First-principles data

The (11-20) surface of MnNiF6 (R-3) (12.4 Å film) was studied in HISS, where its magnetization M equals 0.62 μ_B/atom.